Calculated properties

| Formula | Space group | Functional | Work function Φ [eV] |
|---|---|---|---|
| rhombohedral La2LiMg3(02-21) surface | #166 | r2SCAN | 3.12 |